Formula  System  Functional  Remark  Result
α-cristobalite SiO2(101) slab bearing 4.9 single silanols (≡Si-OH) per square nanometer of surface  band of the Si-O stretch of O bonded to Si and Sn (mixed with the Sn-O stretch of O bonded to Si and Sn; one mode per cell) at the reacting site after the step O-SiMe3* + Sn(NMe2)4 → O-Sn(NMe2)3* + SiMe3(NMe2) (earlier: SiMe3(NMe2) binds at O-H and loses NMe2 as HNMe2), supercell cross-section 1.6 nm²  PBEsol  not checked against measurements; the product may have lower forms  infrared intensity (per cell, field normal to the surface) 210 km/mol
non-crystalline In–Ga–Zn oxide with [In]:[Ga]:[Zn] = 2:3:1  O atom (bonded to 2 Ga and 1 Zn at 1.83 to 2.09 Å), no defects, quench #7  LAK on r²SCAN geometries  such values missed their lab check; a learned potential made the glass  quadrupole coupling C_Q of ¹⁷O 4.87 MHz